DD-RSH-CAM gives Ru on Hf's site in HfO2 in Pca21 a nearest-neighbour distance dNN of Ru (neighbour: O), charge -4 of 2.01 Å and an off-center displacement of Ru (charge state -4) of 1.01 Å.